PET-MAD, on a structure that it relaxed and DFT didn't gives the InThPo(001) surface (space group P4/nmm) an adsorption energy of atomic carbon with the structure optimized and evaluated by a machine-learning potential of 3.31 eV, a CO adsorption energy from relaxation with a machine-learned potential of -0.39 eV and a ΔE_C* − ΔE_CO* (ML potential, structure optimized with the same potential) of 3.69 eV.
learned potential, on a structure that it relaxed and DFT didn't gives the GaPtY(210) surface (space group Pnma) an adsorption energy of atomic carbon with the structure optimized and evaluated by a machine-learning potential of 2.07 eV, an adsorption energy of atomic oxygen with the structure optimized and evaluated by a machine-learning potential of -1.53 eV and a carbon adsorption energy minus oxygen adsorption energy with structures relaxed and evaluated by a machine-learning potential of 3.61 eV.
learned potential, on a structure that it relaxed and DFT didn't predicts that the Ir2LaGe2(100) surface (space group P4/nmm) has an adsorption energy of atomic carbon with the structure optimized and evaluated by a machine-learning potential of 2.37 eV, a CH3 adsorption energy from relaxation with a machine-learned potential of 0.12 eV and a ΔE_C* − ΔE_CH3* (ML potential, structure optimized with the same potential) of 2.25 eV.
learned potential, on a structure that it relaxed and DFT didn't predicts that the Pt4PrB(0001) surface (space group P6/mmm) has an adsorption energy of atomic carbon with the structure optimized and evaluated by a machine-learning potential of 2.20 eV, a CH3 adsorption energy from relaxation with a machine-learned potential of 0.12 eV and a ΔE_C* − ΔE_CH3* (ML potential, structure optimized with the same potential) of 2.07 eV.
PET-MAD, on a structure that it relaxed and DFT didn't gives the B20 GaPd(100) surface an adsorption energy of atomic carbon with the structure optimized and evaluated by a machine-learning potential of 3.76 eV, a CH3 adsorption energy from relaxation with a machine-learned potential of 0.64 eV and a ΔE_C* − ΔE_CH3* (ML potential, structure optimized with the same potential) of 3.13 eV.
PET-MAD, on a structure that it relaxed and DFT didn't gives the Co2GdGe2(001) surface (space group I4/mmm) an adsorption energy of atomic carbon with the structure optimized and evaluated by a machine-learning potential of 3.01 eV, a CH3 adsorption energy from relaxation with a machine-learned potential of 0.26 eV and a ΔE_C* − ΔE_CH3* (ML potential, structure optimized with the same potential) of 2.75 eV.
learned potential, on a structure that it relaxed and DFT didn't predicts that the Ni2GdB2C(112) surface (space group I4/mmm) has an adsorption energy of atomic carbon with the structure optimized and evaluated by a machine-learning potential of 2.65 eV.
learned potential, on a structure that it relaxed and DFT didn't gives the Cu3Si(001) surface (space group Pmmn) an adsorption energy of atomic carbon with the structure optimized and evaluated by a machine-learning potential of 3.26 eV, a CO adsorption energy from relaxation with a machine-learned potential of -0.58 eV and a ΔE_C* − ΔE_CO* (ML potential, structure optimized with the same potential) of 3.84 eV.
PET-MAD, on a structure that it relaxed and DFT didn't gives the SnPt2Gd(11-22) surface (space group P63/mmc) an adsorption energy of atomic carbon with the structure optimized and evaluated by a machine-learning potential of 2.57 eV, a CH3 adsorption energy from relaxation with a machine-learned potential of -0.42 eV and a ΔE_C* − ΔE_CH3* (ML potential, structure optimized with the same potential) of 2.99 eV.
PET-MAD, on a structure that it relaxed and DFT didn't gives the Sn2Cu4ZrTh(11-20) surface (space group P-6m2) an adsorption energy of atomic carbon with the structure optimized and evaluated by a machine-learning potential of 1.24 eV.
PET-MAD, on a structure that it relaxed and DFT didn't predicts that the (110) surface of PdGa5 (space group I4/mcm) has an adsorption energy of atomic carbon with the structure optimized and evaluated by a machine-learning potential of 3.22 eV, a CH3 adsorption energy from relaxation with a machine-learned potential of 0.28 eV and a ΔE_C* − ΔE_CH3* (ML potential, structure optimized with the same potential) of 2.94 eV.
PET-MAD, on a structure that it relaxed and DFT didn't gives the Ir3Sc2Ge(0001) surface (space group P63/mmc) an adsorption energy of atomic carbon with the structure optimized and evaluated by a machine-learning potential of 1.57 eV.
learned potential, on a structure that it relaxed and DFT didn't gives the V3GeC(130) surface (space group Cmcm) an adsorption energy of atomic carbon with the structure optimized and evaluated by a machine-learning potential of 1.94 eV.
PET-MAD, on a structure that it relaxed and DFT didn't predicts that the (210) surface of VNiP (space group Pnma) has an adsorption energy of atomic carbon with the structure optimized and evaluated by a machine-learning potential of 2.53 eV, an adsorption energy of atomic oxygen with the structure optimized and evaluated by a machine-learning potential of -0.93 eV and a carbon adsorption energy minus oxygen adsorption energy with structures relaxed and evaluated by a machine-learning potential of 3.46 eV.
learned potential, on a structure that it relaxed and DFT didn't gives the SnPd5P(112) surface (space group P4/mmm) an adsorption energy of atomic carbon with the structure optimized and evaluated by a machine-learning potential of 3.41 eV, a CH3 adsorption energy from relaxation with a machine-learned potential of 0.67 eV and a ΔE_C* − ΔE_CH3* (ML potential, structure optimized with the same potential) of 2.74 eV.
learned potential, on a structure that it relaxed and DFT didn't predicts that the (131) surface of Pd2PtZn3 (space group Cmmm) has an adsorption energy of atomic carbon with the structure optimized and evaluated by a machine-learning potential of 4.11 eV, a CH3 adsorption energy from relaxation with a machine-learned potential of 0.71 eV and a ΔE_C* − ΔE_CH3* (ML potential, structure optimized with the same potential) of 3.40 eV.
learned potential, on a structure that it relaxed and DFT didn't predicts that the Sn2ZnIrLa(001) surface (space group P4/nmm) has an adsorption energy of atomic carbon with the structure optimized and evaluated by a machine-learning potential of 3.44 eV, a CH3 adsorption energy from relaxation with a machine-learned potential of 0.70 eV and a ΔE_C* − ΔE_CH3* (ML potential, structure optimized with the same potential) of 2.75 eV.
learned potential, on a structure that it relaxed and DFT didn't predicts that the Sn2GaIrLa(112) surface (space group P4/nmm) has an adsorption energy of atomic carbon with the structure optimized and evaluated by a machine-learning potential of 3.22 eV, a CH3 adsorption energy from relaxation with a machine-learned potential of 0.44 eV and a ΔE_C* − ΔE_CH3* (ML potential, structure optimized with the same potential) of 2.78 eV.
learned potential, on a structure that it relaxed and DFT didn't gives the (001) surface of LaFe2P2 (space group I4/mmm) an adsorption energy of atomic carbon with the structure optimized and evaluated by a machine-learning potential of 2.02 eV, an adsorption energy of atomic oxygen with the structure optimized and evaluated by a machine-learning potential of -1.47 eV and a carbon adsorption energy minus oxygen adsorption energy with structures relaxed and evaluated by a machine-learning potential of 3.49 eV.
PET-MAD, on a structure that it relaxed and DFT didn't predicts that the (100) surface of TbNi4In (space group F-43m) has an adsorption energy of atomic carbon with the structure optimized and evaluated by a machine-learning potential of 1.87 eV, an adsorption energy of atomic oxygen with the structure optimized and evaluated by a machine-learning potential of -0.88 eV and a carbon adsorption energy minus oxygen adsorption energy with structures relaxed and evaluated by a machine-learning potential of 2.75 eV.
PET-MAD, on a structure that it relaxed and DFT didn't gives the (101) surface of Nd2NiGe3 (space group Imm2) an adsorption energy of atomic carbon with the structure optimized and evaluated by a machine-learning potential of 2.39 eV.
PET-MAD, on a structure that it relaxed and DFT didn't predicts that the TaZrC2(10-14) surface (space group R-3m) has an adsorption energy of atomic carbon with the structure optimized and evaluated by a machine-learning potential of 2.68 eV.
learned potential, on a structure that it relaxed and DFT didn't predicts that the (010) surface of Ni3Sb (space group Pmmn) has an adsorption energy of atomic carbon with the structure optimized and evaluated by a machine-learning potential of 2.35 eV, an adsorption energy of atomic oxygen with the structure optimized and evaluated by a machine-learning potential of 0.43 eV and a carbon adsorption energy minus oxygen adsorption energy with structures relaxed and evaluated by a machine-learning potential of 1.91 eV.
PET-MAD, on a structure that it relaxed and DFT didn't gives the Pt2B(0001) surface (space group P63/mmc) an adsorption energy of atomic carbon with the structure optimized and evaluated by a machine-learning potential of 3.74 eV, a CH3 adsorption energy from relaxation with a machine-learned potential of 0.10 eV and a ΔE_C* − ΔE_CH3* (ML potential, structure optimized with the same potential) of 3.64 eV.
learned potential, on a structure that it relaxed and DFT didn't predicts that the half-Heusler NiMgSb(110) surface has an adsorption energy of atomic carbon with the structure optimized and evaluated by a machine-learning potential of 3.14 eV, a CH3 adsorption energy from relaxation with a machine-learned potential of 0.52 eV and a ΔE_C* − ΔE_CH3* (ML potential, structure optimized with the same potential) of 2.62 eV.
learned potential, on a structure that it relaxed and DFT didn't gives the Cu2Ir4B3(001) surface (space group Immm) an adsorption energy of atomic carbon with the structure optimized and evaluated by a machine-learning potential of 3.04 eV, a CH3 adsorption energy from relaxation with a machine-learned potential of 1.05 eV and a ΔE_C* − ΔE_CH3* (ML potential, structure optimized with the same potential) of 1.99 eV.
learned potential, on a structure that it relaxed and DFT didn't gives the Ni4Sb3Te3(001) surface (space group Pm) an adsorption energy of atomic carbon with the structure optimized and evaluated by a machine-learning potential of 4.23 eV, a CH3 adsorption energy from relaxation with a machine-learned potential of 0.56 eV and a ΔE_C* − ΔE_CH3* (ML potential, structure optimized with the same potential) of 3.67 eV.